A (101) slab of ScNbP (#62) was studied in r2SCAN, where its surface energy equals 1.75 J/m2. Within r2SCAN+rVV10, the (1-10) surface of Sn15GeH64 (P1) is found to have a surface energy of 0.09 J/m2. Within r2SCAN, a (11-1) slab of Fe3Pt7 (#12) is found to have a surface energy of 1.71 J/m2. Within r2SCAN, a (212) slab of ZrZnAl2 (#123) is found to have a surface energy of 1.82 J/m2. A (02-21) slab of Fe3Ge2 (#166) was studied in r2SCAN, where its surface energy equals 1.49 J/m2. Within r2SCAN, a (201) slab of Cd2Ge2AsP3 (#5) is found to have a surface energy of 0.74 J/m2. Within r2SCAN, a (110) slab of Ti15ReS32 (#8) (remark: may be polar) is found to have a surface energy of 0.42 J/m2. A (110) slab of LiMgAg3 (#123) was studied in r2SCAN, where its surface energy equals 0.84 J/m2.